Calculated properties

Calculations on substitutional selenium on the tellurium site in Ca2TeCl2 (#164) (substituted fraction x = 1/6) with r2SCAN yield a substitution energy E_sub of -0.74 eV.
Calculations on substitutional copper on the zinc site (site 3 of 4) in Cd3Zn4O7 (#8) (substituted fraction x = 1/12) with HSE06 yield a substitution energy E_sub of 2.23 eV.
Calculations on substitutional silicon on the aluminum site in MnAlF5 (#63) (substituted fraction x = 1/6) with r2SCAN yield a substitution energy E_sub of 5.08 eV.
Calculations on substitutional cadmium on the indium site (site 1 of 2) in InBP2 (#156) (substituted fraction x = 1/8) with PBEsol yield a substitution energy E_sub of -0.18 eV.
With r2SCAN+SOC, we obtain for substitutional bismuth on the germanium site in Pd2Ge (#139) (substituted fraction x = 1/8) (remark: doubtful: it includes the strain energy of another functional's geometry) a substitution energy E_sub of 1.56 eV.
Calculations on substitutional lead on the antimony site in Yb4Rh7Sb6 (#229) (substituted fraction x = 1/24) with r2SCAN yield a substitution energy E_sub of 0.96 eV.
Calculations on substitutional fluorine on the carbon site (next to 3 Hf and 3 Zr) in Hf2Zr3C2N3 (#160) (substituted fraction x = 1/8) with PBEsol (remark: doubtful) yield a substitution energy E_sub of -1.77 eV.
Calculations on substitutional aluminum on the tin site (site 2 of 2) in ordered Sn0.375Si0.625 (#115) (substituted fraction x = 1/12) with r2SCAN yield a substitution energy E_sub of 0.10 eV.
With HSE06, we obtain for substitutional tin on the gallium site in PtPdAgGa (#99) (substituted fraction x = 1/8) a substitution energy E_sub of 0.97 eV.
Calculations on substitutional copper on the zinc site in Sc4Co3Zn (#123) (substituted fraction x = 1/4) with r2SCAN+rVV10 (remark: doubtful: it includes the strain energy of another functional's geometry) yield a substitution energy E_sub of 0.33 eV.
Calculations on substitutional aluminum on the gallium site in Zr4GaSi (#97) (substituted fraction x = 1/4) with HSE06 yield a substitution energy E_sub of 0.43 eV.
With r2SCAN+D3(BJ), we obtain for substitutional lutetium on the cadmium site in greenockite (CdS) (substituted fraction x = 1/18) (remark: doubtful) a substitution energy E_sub of -1.71 eV.